Simulation summary

Ag3F2 in I4/mmm, No. 139 by HSE06 => computed band gap 3.0 eV
TiLaNaO4 in Ama2, No. 40 by HSE06 => computed band gap 5.8 eV
ReCoSi in Cmcm by r2SCAN => computed band gap 0.0 eV
MgBiO2Br in Amm2, No. 38 by r2SCAN+rVV10 => computed band gap 2.9 eV
CaCO3 (calcium carbonate) in P2_1/m, No. 11 by r2SCAN+rVV10 => computed band gap 5.0 eV
NaCl-type lutetium monotelluride by r2SCAN => computed band gap 0.0 eV
CaFrBr3 in Pm-3m, No. 221 by HSEsol => computed band gap 5.4 eV
BeYO2F in Cmcm, No. 63 by r2SCAN => computed band gap 5.8 eV
CuMgLiGe in F-43m, No. 216 by PBE => computed band gap 0.0 eV
TaTl2RbS4 in Ama2, No. 40 by HSE06 => computed band gap 3.3 eV
Fe7ZnC in I-4m2 by PBE => computed band gap 0.0 eV
BeMgF4 in Cmcm, No. 63 by r2SCAN0 => computed band gap 11.1 eV
Co4KSe4 in Cmmm, No. 65 by r2SCAN => computed band gap 0.0 eV
BaGeF6 (barium fluorogermanate) in R-3m, No. 166 by HSE06 => computed band gap 8.5 eV
Ga2PtRh2Y in Cmmm, No. 65 by r2SCAN => computed band gap 0.0 eV
AgCs2AsI6 in P-3m1, No. 164 by HSE06 => computed band gap 2.3 eV